DFT results

[DFT (PBEsol)] trigonal Nb2W3C2N3 (P3m1): bulk modulus = 371 GPa
[PET-OMAD-S (machine-learned potential)] trigonal Mg6IrPd2 (P-3m1): bulk modulus = 71 GPa
[PET-OMAD-S (machine-learned potential)] tetragonal CaMgSb (I4/mmm): bulk modulus = 44 GPa
[HISS] hexagonal ZnAl3 (P-6m2): bulk modulus = 79 GPa
[PET-MAD-S 1.6 (machine-learned potential)] InGa4As5 (Imm2): bulk modulus = 60 GPa
[DFT (PBEsol)] Cd3SeSTe (C2221): bulk modulus = 50 GPa
[hybrid DFT (HSE06)] tetragonal La3ZnCd2 (P4/mmm): bulk modulus = 45 GPa
[PET-MAD-S 1.6 (machine-learned potential)] LiZnSH (R-3m): bulk modulus = 42 GPa
[DFT (PBEsol)] rhombohedral AuGaS2 (R-3m): bulk modulus = 80 GPa
[hybrid DFT (HSE06)] tetragonal MgRh2Al (P4/mmm): bulk modulus = 163 GPa
[SevenNet-0 (machine-learned potential)] orthorhombic Co2FeSn3 (Cmmm) (remark: not the ground state): bulk modulus = 120 GPa
[rVV10] HfPtS2Se2 (C2/m): bulk modulus = 38 GPa
[DFT (PBEsol)] orthorhombic K2Pd3Te4 (Fmmm): bulk modulus = 19 GPa
[N12] hexagonal LuPdSi (P63/mmc): bulk modulus = 131 GPa
[DFT (PBEsol)] rhombohedral RbGaH (R-3m): bulk modulus = 17 GPa
[hybrid DFT (HSE06)] cubic ScHfIrPd (F-43m): bulk modulus = 170 GPa